DFT results

Calculations on a Si atom (bonded to 1 H at 1.49 Å and 3 Si at 2.33 to 2.35 Å; 0.7 Å into the Si from the Si/SiO2 interface at the channel's upper face) in a stack of HfO2/SiO2 on Si(110) with HSE06 hybrid DFT (remark: one small model of the interface) yield an intrinsic-atomic-orbital (IAO) charge of Si (ground state) of 0.01 e.